First-principles data

| Crystal | Space group | Theory | Theoretical largest gap near EF [eV] | Theoretical HOMO-LUMO energy gap ΔEHL [eV] |
|---|---|---|---|---|
| Ge₃Si₅ | Cm, No. 8 | LDA | 0.502 | 0.502 |